DFT results

TlAgS (#62) | DFT-r2SCAN | net magnetic moment: 0.00 μB/atom
Ti4MoC5 (R-3m) | DFT-r2SCAN | net magnetic moment: 0.00 μB/atom
Sc₂TiN₃ (#139) | DFT-r2SCAN | net magnetic moment: 0.00 μB/atom
ZrAuIn (#189) | r2SCAN+rVV10 | net magnetic moment: 0.00 μB/atom
Ba2SiS4 (P21/m) | DFT-r2SCAN | net magnetic moment: 0.00 μB/atom
Ba6AgO2 (R-3) | r2SCAN+rVV10 | net magnetic moment: 0.18 μB/atom
Dy₂O₂S (#164) | r2SCAN+rVV10 (remark: 4f moments left out) | net magnetic moment: 0.00 μB/atom
LaCu₄Zn₂ (#139) | r2SCAN+rVV10 | net magnetic moment: 0.00 μB/atom